First-principles data

[r2SCAN] monoclinic ZrO2 (P21/c), Zr-site Nb complexed with O-site N, charge 0, on the O site with 4 Zr at 2.15 to 2.27 Å: Bader charge of O (one atom 3.7 Å from the defect's centre) = -1.36 e, Bader charge of Zr (one atom 4.6 Å from the defect's centre) = 2.66 e, Bader charge of O (one atom 4.7 Å from the defect's centre) = -1.30 e
[r²SCAN on r²SCAN+rVV10 geometries] hydroxylated (0001) slab of hexagonal La2O3 (OH coverage: 10.0 nm⁻²), surface O atom (bonded to H and 2 La, and to Zr of the adsorbate; level with the adsorbate-free surface's top heavy atom) beside the adsorbed product of the step O-Zr(NMe2)3* + H2O → O-Zr(NMe2)2(OH)* + HNMe2 (earlier: Zr(NMe2)4 binds at O-H and loses NMe2 as HNMe2), coverage 0.83 per nm² (remark: one of several forms of this termination; the surface is metastable, as it has a lower form; the product may have lower forms): Bader charge of O (ground state) = -1.33 e
[r2SCAN] HfO2 (Pca21), polar orthorhombic structure, axes b < c < a: Bader charge of O (on the site beside 4 Hf and 3 O) = -1.34 e, Bader charge of O (on the site beside 3 Hf) = -1.33 e, Bader charge of Hf (on the site beside 7 O) = 2.67 e
[r2SCAN] α-quartz SiO2 (P3221), interstitial Cu atom complexed with Si-site Mg, charge -1, atom: O with 1 Si at 1.58 Å, 1 Mg at 1.95 Å and 1 Cu at 1.98 Å, 2.0 Å from the defect: Bader charge of O (ground state) = -1.55 e, change in the Bader charge of O (from the perfect crystal) = 0.08 e